First-principles data

Crystal	Space group	Functional	Result
orthorhombic LaCo2Al10	Cmcm	r2SCAN meta-GGA	reflectance at a wavelength of 450 nm 59 %; reflectance at a wavelength of 550 nm 61 %; reflectance at a wavelength of 633 nm 62 %; reflectance at a wavelength of 650 nm 62 %
rhombohedral ZnMn3O7	R-3	r2SCAN+U+rVV10	local magnetic moment on Mn 2.61 μ_B
BaBi2Sb	P4/mmm	r2SCAN+rVV10	Ba-site V_zz 2.20 ×10²¹ V/m²; η_Q(Ba) 0.00; Ba NQCC (absolute value) 12.6 MHz; highest pure quadrupole resonance frequency of barium 6.28 MHz; Bi-site V_zz 57.8 ×10²¹ V/m²; η_Q(Bi) 0.12
rhombohedral LaNi2Ir	R-3m	r2SCAN meta-GGA	elastic shear modulus 37.9 GPa; Young's modulus 103 GPa; Poisson coefficient 0.36; ρ 10.2 g/cc; modulus of hydrostatic compression 120 GPa; universal elastic anisotropy index 8.5
orthorhombic CsAuNpTe3	Cmcm	r2SCAN+rVV10	net magnetization 0.00 Bohr magnetons per atom
monoclinic Ag7Zn4Al	C2/m	r2SCAN meta-GGA	(ρλ)_max (worst transport axis) 10.6 ×10⁻¹⁶ Ω m²
rhombohedral LaAuO	R-3m	HSE06 hybrid DFT	calculated smallest direct band-gap energy E_g,dir 1.74 eV; calculated band gap in the presence of spin-orbit coupling 0.90 eV; calculated minimum direct band gap with spin-orbit coupling 1.68 eV
monoclinic AgAuO2	P2_1/c	r2SCAN meta-GGA	ratio of bulk to shear moduli (K/G) 3.75; v_l 3.33 km s⁻¹; shear sound velocity 1.48 km s⁻¹; Debye sound velocity v_D 1.66 km s⁻¹; Debye characteristic temperature 203 K; minimum lattice contribution to the thermal conductivity 0.59 W/(m K)
monoclinic Na3YNp2Se6	C2/m	r2SCAN+rVV10	valence band effective density of states N_v at 300 K 2.2e+19 per cm³; spacing between the uppermost valence band and the next one of like spin 0.10 eV; energy separation between the spin-up and spin-down valence-band maxima 1.63 eV
tetragonal TiPt6Al	P4/mmm	r2SCAN meta-GGA	partial DOS of Ti 3d states at E_F per eV and Ti atom 0.23; partial DOS of Pt 5d states at E_F per eV and Pt atom 0.56; partial DOS of Al 3p states at E_F per eV and Al atom 0.11
hexagonal CaMn6GaGe5	P-6m2	r2SCAN meta-GGA	minimum Ge–Ge interatomic distance 2.50 angstrom; shortest Mn–Ge distance 2.56 angstrom; shortest Mn–Ga distance 2.58 angstrom; shortest Ca–Ge distance 2.85 angstrom
orthorhombic Gd3MnB7	Cmcm	r2SCAN meta-GGA	elastic stiffness C44 141 GPa; elastic stiffness C55 150 GPa; elastic stiffness C66 144 GPa
tetragonal Y2InSn	P4/mmm	r2SCAN meta-GGA	ε_2^inter(3 eV) 14; ε_2^inter(5 eV) 8.0
tetragonal CoPdCu	P4/nmm	r2SCAN meta-GGA	per-atom electron population of the occupied Co(3d) states 7.6; Co 3d-band center vs. E_F (occupied states) -3.13 eV; per-atom electron population of the occupied Pd(4d) states 9.4; Pd 4d-band center vs. E_F (occupied states) -3.06 eV; per-atom electron population of the occupied Cu(3d) states 9.8; Cu 3d-band center vs. E_F (occupied states) -2.55 eV
HfTiCoCu	F-43m	r2SCAN meta-GGA	wavelength of the dip in R(λ) 460 nm; reflectance at the local minimum of the reflection spectrum 35 %
orthorhombic Fr4AuI3	Cmmm	r2SCAN+rVV10	average Bader volume of Fr 47.3 Å^3; average Bader volume of Au 53.8 Å^3; average Bader volume of I 62.9 Å^3
CaAc4S7	Cm	r2SCAN+rVV10	Ca-site V_zz -1.04 ×10²¹ V/m²; η_Q(Ca) 0.60; Ca NQCC (absolute value) 1.03 MHz; highest pure quadrupole resonance frequency of calcium 0.212 MHz
tetragonal Nb2Ru5GaB2	P4/mbm	r2SCAN meta-GGA	shortest Ru–B distance 2.16 angstrom; shortest Ru–Ga distance 2.57 angstrom; shortest Nb–B distance 2.60 angstrom
tetragonal Ce2Ni2In	P4/mbm	r2SCAN meta-GGA	ε_2^inter(0.5 eV) 60; ε_2^inter(0.75 eV) 49; ε_2^inter(1 eV) 36; ε_2^inter(1.25 eV) 33; ε_2^inter(1.5 eV) 27; ε_2^inter(2 eV) 21
tetragonal Sr6AuZn	I4/mmm	r2SCAN meta-GGA	average Bader volume of Sr 38.9 Å^3; average Bader volume of Au 47.9 Å^3; average Bader volume of Zn 46.3 Å^3
tetragonal ZnGa4Al4	I4/mmm	r2SCAN meta-GGA	DOS at the Fermi level 0.36 per eV per atom
tetragonal Ta2MoO6	P4_2/mnm	r2SCAN+U	per-atom electron population of the occupied Ta(5d) states 2.4; VBM-referenced center of mass of the occupied Ta 5d partial DOS -6.30 eV; per-atom electron population of the occupied Mo(4d) states 4.4; VBM-referenced center of mass of the occupied Mo 4d partial DOS -2.80 eV; per-atom electron population of the occupied O(2p) states 4.9; VBM-referenced center of mass of the occupied O 2p partial DOS -5.26 eV
Pd2Pt2Au3	C2/m	r2SCAN meta-GGA	calculated band gap in the presence of spin-orbit coupling 0.00 eV
monoclinic La2TcO6	P2_1/c	r2SCAN meta-GGA	shortest Tc–O distance 1.86 angstrom; shortest La–O distance 2.38 angstrom